Task: estimate the AM05 result for AuAg$_{2}$Li$_{3}$At$_{6}$ (P31m) (remark: doubtful: it includes the strain energy of another functional's geometry).
Answer: enthalpy of mixing ΔH$_{mix}$ from the P3m1 end members LiAgAt$_{2}$ and LiAuAt$_{2}$ 2.354 meV/atom